According to HSE06 on r²SCAN geometries, AlP (F-43m) with Te on 3.12% of the P sites (7.6×10²⁰ cm⁻³) (periodic array of neutral dopants, at the undoped r2SCAN lattice, no spin-orbit coupling) (remark: not checked against measurements) has a dopant scattering potential for electrons (rms matrix element times cell volume, between states 1.15 Å⁻¹ apart and 0.00 eV from the band edge) of 110 eV Å³.
At the TASK on r²SCAN geometries level, Si-substituted diamond (Fd-3m, Si/(Si+C) = 3.12%, Si content 5.5×10²¹ cm⁻³) (periodically repeated neutral dopants, lattice constants fixed at the undoped r2SCAN values, no SOC) (remark: not checked against measurements) shows a dopant scattering potential for electrons (rms matrix element times cell volume, between states 1.25 Å⁻¹ apart and 0.34 eV from the band edge) of 22 eV Å³.